DFT results

[r²SCAN+rVV10 with HSE06 band edges] monolayer ZrS3 on Pd(100) (remark: the sheet didn't stay whole; this method failed a lab check: a barrier's change between two contacts, against spectra): electron barrier = 0.521 eV, hole barrier = 1.503 eV
[r²SCAN+rVV10] cadmium sulfide (110) [F-43m] on top of hafnium diselenide (0001) [P-3m1]: work of separation = 0.22 J/m², shortest distance across = 3.25 Å, interface dipole = 0.12 eV
[r²SCAN+rVV10 with HSE06 band edges] gallium nitride (10−10)/Cu3Au(111) interface: electron barrier = 1.53 eV
[r²SCAN with hybrid band edges] amorphous BInO3/4H-SiC stack (remark: a learned potential made the glass): hole barrier = 2.866 eV
[DFT-r2SCAN] interface between scandium antimonide and zinc sulfide (001): interface energy = -0.01 J/m²
[r²SCAN+rVV10 with HSE06 band edges] CuNbO3(110) [C2/m]/TbNiSb(110) [F-43m] heterojunction (remark: 4f levels left out): valence offset (film less substrate) = -1.75 eV, conduction offset (film less substrate) = 0.04 eV
[r²SCAN+rVV10 with dielectric-dependent hybrid r²SCAN band edges] cadmium sulfide (110) [F-43m]/AlGaAs2(100) [P-4m2] [zincblende (110)] heterojunction (remark: not checked against measurements): valence offset (film less substrate) = -1.54 eV, conduction offset (film less substrate) = -0.79 eV
[r²SCAN+rVV10] Ba5Ta4O15(0001) [P-3m1] on top of MgRh2O4(111) [Fd-3m]: work of separation = 2.07 J/m², shortest distance across = 2.00 Å, interface dipole = -0.92 eV
[r²SCAN+rVV10] NbIr(101) [P4/mmm] on top of aluminum fluoride (0001) [R-3c]: shortest distance across = 2.09 Å, interface dipole = -2.41 eV
[HSE06+SOC] InAs0.6875P0.3125/GaAs0.375Sb0.625 on GaAs0.375Sb0.625(001): electron barrier from the first layer into the second = 0.490 eV, hole barrier from the first layer into the second = -0.494 eV, calculated first layer's gap = 0.620 eV, calculated second layer's gap = 0.616 eV
[r²SCAN+rVV10] Ba2NF(0001) [R-3m] on top of indium monoselenide (0001) [P-6m2]: work of separation = 0.45 J/m², shortest distance across = 3.11 Å, interface dipole = -1.57 eV
[r²SCAN+rVV10] CuMnAs(100) [P4/nmm] on top of thulium oxysulfide (0001) [P-3m1] (remark: this method failed a lab check: work of separation): work of separation = 1.26 J/m²
[DFT-r2SCAN] amorphous zirconia with a crystalline Al3W metal gate, with 4.5 interfacial O atoms per nm² (remark: a learned potential made the glass; this method failed its lab check): effective work function = 3.619 eV
[DFT-r2SCAN] interface between dihafnium silicide and silicon(100), with B segregated at the interface: interface energy = 1.14 J/m²
[r²SCAN+rVV10] ditantalum silicide (112) [I4/mcm] on top of Ti3O(0001) [P-31c]: work of separation = 4.66 J/m², shortest distance across = 2.56 Å, contact potential = -0.52 eV
[r²SCAN+rVV10] indium(101) [I4/mmm] on top of bismuth selenide (0001) [R-3m]: shortest distance across = 3.01 Å, interface dipole = -0.75 eV
[r²SCAN+rVV10] yttrium fluoride (001)/chromium(110) interface (remark: this method failed a lab check: a work of adhesion's change between two substrates): work of separation = 0.95 J/m², work of adhesion (at most twice the metal's surface energy) = 0.95 J/m², contact angle = 134 degrees
[r²SCAN+rVV10 with HSE06 band edges] Fm-3m K2S(111) on P-3m1 Ge2As2Te5(0001): valence offset (film less substrate) = -0.47 eV, conduction offset (film less substrate) = 2.43 eV
[r²SCAN+rVV10] Pnma Ca2GeO4(010) on Pbca HfO2(011): work of separation = 2.21 J/m², shortest distance across = 2.00 Å, interface dipole = -0.87 eV
[r²SCAN+rVV10 with HSE06 band edges] zirconium dihydride (112) [I4/mmm] on ruthenium monosilicide (100) [P2_13] (remark: this method failed a lab check: a barrier's change between two metals on one substrate): electron barrier = 0.43 eV, hole barrier = 0.27 eV
[r²SCAN+rVV10 with HSE06 band edges] HoRh(110) [Pm-3m] on germanium telluride (110) [Fm-3m] (remark: this method failed a lab check: a barrier's change between two metals on one substrate; 4f levels left out): electron barrier = 0.39 eV, hole barrier = -0.11 eV
[DFT-r2SCAN] interface between zirconium dodecaboride and aluminum antimonide (001): interface energy = 0.96 J/m²
[r²SCAN+rVV10] aluminum(110)/single-layer WSi2N4: unrelaxed work of separation = 0.277 J/m², spacing = 3.47 Å, work function of the contact = 4.046 eV, change of vacuum level on adding the sheet = -0.355 eV
[DFT-r2SCAN] interface between Ti3Pd5 and silicon(100): interface energy = -0.10 J/m²